- bare (111)-oriented aluminum surface, Co atom (in C11H10Co2O5; bonded to 4 C, and to 3 Al of the surface) of the adsorbed product of the step CCTBA → CO* + C11H10Co2O5* (CCTBA dissociates at its Co-C bond), coverage 0.91 per nm²: r2SCAN+rVV10 (remark: the product may have lower forms) min. Co-C bond distance 1.73 Å, maximum Co–C bond length 1.98 Å, shortest adsorbate–surface Co–Al distance 2.72 Å, length of the longest bond from cobalt to surface aluminum 2.81 Å, vertical offset Δz from the highest non-H atom of the pre-adsorption surface 2.6 Å
- amorphous mixed oxide of indium, gallium and zinc in the atomic proportions 3:1:1, Zn atom (neighbours O at 1.93, 1.94 and 2.01 Å; H at 1.68 Å; nearest metal Zn at 3.03 Å; 1.68 Å from the defect) at an O vacancy holding one H (charge +1; as H on metal; the missing O was bonded to 2 In and 2 Zn; nearest metals Zn at 1.9 Å, Zn at 1.9 Å, In at 2.1 Å, In at 2.5 Å and Zn at 3.7 Å): r2SCAN (remark: not checked against measurements; a learned potential made the glass; without the cell's charged background, about 0.2 eV higher per unit of positive charge; with the core hole its sign may differ) Zn 1s binding energy shift in the initial-state approximation, relative to the Zn mean in the pristine film 0.52 eV, initial-state zinc 1s core-electron binding energy minus that of the same atom without the defect 0.63 eV